Simulation summary

Compound & Symmetry & Method & Remark & Result \\
\hline
La2Al3Si2 & C2/m, monoclinic & r2SCAN meta-GGA & - & colour CIELAB (L*) 81; colour CIELAB (a*) -1; colour CIELAB (b*) 0.00; colour CIELAB (C*) 1 \\
CaZn2GaSi & I-4m2, tetragonal & r2SCAN meta-GGA & - & plasma frequency 5.51 eV; rms Fermi velocity 10.2 ×10⁵ m/s; resistivity times mean free path 18.5 ×10⁻¹⁶ Ω m²; lowest plasma frequency 2.12 eV; highest plasma frequency 6.58 eV; resistivity times mean free path along best axis 13.3 ×10⁻¹⁶ Ω m² \\
Ni2GeO4 & Fd-3m, cubic & GW (G0W0 from r²SCAN) & - & quasiparticle weight at valence top 0.72; quasiparticle weight at conduction bottom 0.81 \\
SrCuScTeS2 & Cmcm & r2SCAN meta-GGA & elastically unstable & elastic constant (C11) 136 GPa; elastic constant (C12) 32.7 GPa; elastic constant (C13) 14.6 GPa; elastic constant (C22) 72.2 GPa; elastic constant (C23) 18.0 GPa; elastic constant (C33) 91.1 GPa \\